gaseous Ir(CO)(NH3) (name: ammine(carbonyl)iridium) was studied in ωB97M-V//ωB97X-D3(BJ), where its Ir 6s share of the orbital emptied by vertical ionization equals 50 %, its Ir 5d share of the orbital emptied by vertical ionization equals 46 % and its root-mean-square radius of the orbital emptied by vertical ionization equals 1.5 Å.